Calculated properties

We ran DFT-PBE on VPtSi (space group F-43m) and found that its average DOS within approximately ±0.2 eV of the Fermi level is 0.810 states/eV per atom, its mean Fermi velocity ⟨v_F⟩ is 1.487 10⁵ m/s, its spin polarization near the Fermi level is 99.07 % and its maximum local spin moment is 1.006 μB.
When BaPbFeBiO₆ (space group F4̄3m) is calculated with LAK (remark: doubtful), the average DOS within approximately ±0.2 eV of the Fermi level is 0.134 states/eV per atom and the spin polarization near the Fermi level is 37.77 %.
We ran r2SCAN+D3(BJ) on AuSbS₂ (space group P4mm) ([110] axis strained uniaxially by +1.2%) and found that its average DOS within approximately ±0.2 eV of the Fermi level is 0.220 states/eV per atom and its mean Fermi velocity ⟨v_F⟩ is 10.90 10⁵ m/s.
We ran DFT-r2SCAN on FePt₂Co (space group P4/mmm) and found that its average DOS within approximately ±0.2 eV of the Fermi level is 0.431 states/eV per atom, its mean Fermi velocity ⟨v_F⟩ is 5.593 10⁵ m/s, its spin polarization near the Fermi level is -35.26 % and its maximum local spin moment is 3.370 μB.
When CaBe₂Ge₂ (space group P4/nmm) is calculated with r2SCAN+D3(BJ), the average DOS within approximately ±0.2 eV of the Fermi level is 0.149 states/eV per atom.
We ran DFT-PBE on AuGaTe₂ (space group R3m) (at the lattice parameters of AuInTe₂) (remark: doubtful) and found that its average DOS within approximately ±0.2 eV of the Fermi level is 0.237 states/eV per atom.
We ran rev-vdW-DF2 on WReTe₄ (space group Cm) and found that its average DOS within approximately ±0.2 eV of the Fermi level is 0.371 states/eV per atom.
We ran PW91 on PdNi₃GeSi₃ (space group Pm) and found that its average DOS within approximately ±0.2 eV of the Fermi level is 0.317 states/eV per atom.